ZnCd₂S₂Se (100) surface (I4̄m2, no. 119), 6.1 Å thick film by r2SCAN+D4 => E_vac − E_CBM 3.9 eV